First-principles data

| Crystal | Space group | Theory | Lowest optical phonon frequency at Γ (imaginary shown as negative) [cm-1] |
|---|---|---|---|
| epsilon-Cu3Sn | Pmmn | PET-OMAD-S (machine-learned potential) | 40.11 |